Calculated properties

tetragonal Bi2PbSr4Ba (I-4m2, tetragonal) was studied in HSE06, where its theoretical E_g (direct) equals 1.02 eV.
Within r²SCAN, hexagonal strontium mononitride (SrN) (P-62m, hexagonal) is found to have a mean atomic volume of 17.4 A^3/atom.
Within r²SCAN, MgMnAl (Imma) is found to have a maximum local magnetic moment of 3.51 μ_B, a magnetisation μ_0M of 0.00 T, a magnitude of the spin polarization at the Fermi level of 0.0 % and an energy by which FM order is favored over the best competing order of -17.1 meV per magnetic atom.
Within HSE06, rhombohedral lithium hexafluorostannate (Li2SnF6) (R-3, rhombohedral) is found to have a theoretical energy gap of 7.69 eV.
Na2CaCl4 (Imma) was studied in r²SCAN, where its crystal density equals 1.98 g/cm³, its formation energy with respect to competing phases equals 19 meV per atom and its cohesion energy equals 3.70 eV per atom.
TaNCl (P21/m) was studied in r2SCAN+rVV10, where its mean atomic volume equals 17.2 A^3/atom.
Within HSE06, tetragonal LiNaO (P4/nmm, tetragonal) is found to have a theoretical E_g (direct) of 5.10 eV.
Within r²SCAN, U4BC3 (C2/m) is found to have a crystal density of 14.51 g/cm³, a formation energy with respect to competing phases of 4 meV per atom, a cohesion energy of 6.72 eV per atom and a density of states at the Fermi level of 0.76 per eV per atom.
trigonal Nb2Ba3RaO9 (P321, trigonal) was studied in PBEsol, where its enthalpy of formation equals -2.91 eV per atom.
Within r2SCAN+rVV10, B1 rubidium chloride is found to have a crystal density of 2.86 g/cm³, a formation energy with respect to competing phases of -352 meV per atom and a cohesion energy of 3.35 eV per atom. In experiments on it, the density is 2800 kg/m³ (cubic, 298 K) and the cohesive energy is 151.6 kcal/mol.
CsFeTiO4 (Pna21) was studied in r2SCAN+U, where its enthalpy of formation equals -2.45 eV per atom.
monoclinic FeMn2O3 (C2/c, monoclinic) (start: HSE06) was studied in DFT (HSE06), where its E_g (HSE06 starting point for G₀W₀) equals 2.39 eV.